First-principles data

An atomically thin sheet of BBe2H3O5 (P1, No. 1) (1L) was studied in rVV10 (remark: doubtful), where its EA equals 1.23 eV.
Ba2Cl2PTl (P-6m2, No. 187) was studied in LAK, where its electron effective mass m* equals 1.12 mₑ.
Ag2SiSe3 (P21/c) was studied in PET-OMat-S (machine-learned potential), where its volume per atom equals 25.1 A^3/atom.
Lanthanum on the yttrium site in CuMg3Si2Y3 (P-62m, No. 189) (sublattice concentration 1/9) was studied in r2SCAN, where its electronic density of states near the Fermi level (within about 0.4 eV) equals 0.339 states/eV per atom.
Within r2SCAN+rVV10, copper on the nickel site in F6NiRh (R-3, No. 148) (sublattice concentration 1/4) is found to have a substitutional energy of 1.27 eV.
RhCu6Ag2 (Imm2) was studied in MACE-MPA-0 (machine-learned potential), where its B_0 equals 126 GPa.
NbRhSb (F-43m, No. 216) was studied in r2SCAN, where its spin polarisation in the vicinity of the Fermi level equals 75.78 % and its maximum site-projected spin moment equals 0.773 μB.
Within HSE06+D3(BJ), a neutral missing selenium atom (site 5 of 7) in Pt3SSe7Sn (P3m1, No. 156) (48-atom cell, chemical potentials of the pure elements) (remark: doubtful: it includes the strain energy of another functional's geometry) is found to have an E_f of 2.82 eV.
A neutral P-on-Al antisite (site 3 of 5) in InGaAl5P7 (R3m) (42-atom cell, from the pure elements) was studied in BEEF-vdW (remark: doubtful: it includes the strain energy of another functional's geometry), where its E_f equals 3.16 eV.
Niobium on the lutetium site (site 2 of 2) in Lu2O5Si (P2_1/c, No. 14) (sublattice concentration 1/8) was studied in mBEEF (remark: doubtful: it includes the strain energy of another functional's geometry), where its substitutional energy equals 4.66 eV.
Within PBEsol, a neutral missing indium atom (next to 4 Pt) in BaIn3Pt (P4/nmm, No. 129) (30-atom host supercell) is found to have an electronic density of states near the Fermi level (within about 0.4 eV) of 0.491 states/eV per atom.
Within r2SCAN, a neutral calcium-on-silver antisite in AgCa2 (Pnma, No. 62) (24-atom host supercell) is found to have an avg. 1NN radial relaxation around the defect (+ outward, − inward) of 0.213 Å and a greatest distance moved by any host atom of 0.357 Å.
Within PET-OMAD-S (machine-learned potential), a neutral copper-on-gold antisite in Au2CuPd5 (I4/mmm, No. 139) (32-atom cell, chemical potentials of the pure elements) is found to have an E_f of 0.11 eV.
Within PBEsol, a neutral missing cobalt atom in B2CaCo3 (P6/mmm, No. 191) (36-atom cell, chemical potentials of the pure elements) is found to have an E_f of 2.30 eV.
The (001) face of BiCaClO2 (P2_1/m, No. 11) (14.9 Å slab) was studied in SCAN+rVV10, where its ionization energy equals 5.09 eV.
Within r2SCAN, Al3As5Ga3P (P1, No. 1) is found to have a cell parameter a of 3.988 Å, a b of 6.906 Å and a lattice parameter c of 10.55 Å.
Within HISS, the (110) surface of AgSnSb (F-43m) (7.1 Å film) is found to have an EA of 4.30 eV.
An atomically thin sheet of Hf3S8Sn (P2/m, No. 10) (thickness of 2 layers) was studied in HLE16, where its calculated bandgap energy equals 1.29 eV.
Within PBEsol, Cs2CuMnI2Cl4 (Fmmm) is found to have a volume per atom of 30.1 A^3/atom.
Within r2SCAN, gallium on the iron site (next to 6 Fe, 2 Ni and 4 Pt) in Fe3Ni3Pt2 (P4mm, No. 99) (sublattice concentration 1/12) is found to have a substitutional energy of -0.37 eV.
Ba3Ge2Mg (Ibam, No. 72) was studied in r2SCAN+D3(BJ) (remark: doubtful: the gap is so narrow that the bands may be inverted), where its electron effective mass m* equals 0.23 mₑ.
Nickel on the copper site in AuCuSi2Sr (I-4m2, No. 119) (sublattice concentration 1/5) was studied in rMS-RPBEl (remark: doubtful: it includes the strain energy of another functional's geometry), where its substitutional energy equals -0.24 eV.
Within r2SCAN+rVV10, vanadium on the tungsten site in C3Nb5W (P3m1, No. 156) (sublattice concentration 1/4) is found to have a substitutional energy of -0.60 eV.
A neutral silver-on-indium antisite (next to 3 Ag and 6 In) in Ag3Au3In2 (P3m1, No. 156) (32-atom host supercell) was studied in r2SCAN, where its avg. 1NN radial relaxation around the defect (+ outward, − inward) equals -0.018 Å and its greatest distance moved by any host atom equals 0.443 Å.
Bi2IrSc4 (I4/mcm, No. 140) was studied in MACE-MPA-0 (machine-learned potential), where its second-order elastic constant C44 equals 16.03 GPa, its Poisson's ratio (Voigt–Reuss–Hill average) equals 0.281, its v_L (polycrystal) equals 3.182 km/s, its polycrystalline transverse sound velocity equals 1.758 km/s and its θ_D from the mean sound velocity equals 200.2 K.
Within r2SCAN+D3(BJ)-ATM, zinc on the aluminum site (site 6 of 10) in Ag3Al5 (P3m1, No. 156) (3.33% Zn-doped) (remark: doubtful: differences from other cells or methods may come from unequal k-meshes, smearings or other settings) is found to have an electronic density of states near the Fermi level (within about 0.4 eV) of 0.333 states/eV per atom.
Ta substituting for Zr (13-fold site) in Zr6RuBi2 (P31m) (1 in 18) was studied in r2SCAN-L, where its electronic density of states near the Fermi level (within about 0.4 eV) equals 0.889 states/eV per atom.
Within GW (G0W0@r2SCAN), a neutral selenium-on-germanium antisite in GeMg2Se4 (I-42m, No. 121) (35-atom host supercell) is found to have a calculated maximum gap around the Fermi energy of 2.165 eV and a calculated HOMO-LUMO gap of 2.165 eV. When undoped GeMg2Se4 (orthorhombic, Pnma) is measured, the band gap is 2.02 eV (single crystal).
Within PBEsol, Ag2Br4Pb (C2/m, No. 12) is found to have an E_f of -0.64 eV atom⁻¹.
Within rev-vdW-DF2, GeSb2Se4 (R3m, No. 160) is found to have a volume per atom of 26.0 A^3/atom.
Within HISS, LaSnZr2 (Cmcm, No. 63) is found to have an electronic density of states near the Fermi level (within about 0.2 eV) of 0.726 states/eV per atom.
Within SOGGA, gold on the rhodium site (site 1 of 2) in B4Ca2NiRh4 (Fmmm, No. 69) (sublattice concentration 1/12) is found to have an electronic density of states near the Fermi level (within about 0.4 eV) of 0.221 states/eV per atom.